Computed values

Calculations on GeI$_{4}$Br (#2) with r2SCAN+D4 yield a mean atomic volume of 42 Å3/atom.